DFT results

r2SCAN gives ZnSnO2 in P3m1, trigonal a mean electron effective mass of 0.48 m_e.
PBEsol predicts that PtLi2H4 in I4/mmm, tetragonal has an elastic constant C33 of 69.52 GPa, an elastic constant C44 of 8.03 GPa, a Poisson's ratio (Hill average) of 0.304, a longitudinal speed of sound in a polycrystal of 3.224 km/s, a transverse speed of sound in a polycrystal of 1.712 km/s and an elastic Debye temperature of 272.7 K.